Calculations on tetragonal ScRu2Ga2 [P4/mbm, #127] with r2SCAN yield an absorption cross section per unit volume of a small sphere in water from 400 to 700 nm of 17 μm²/μm³ and an absorption cross section per unit volume of a small sphere in water from 700 to 1350 nm of 4.2 μm²/μm³.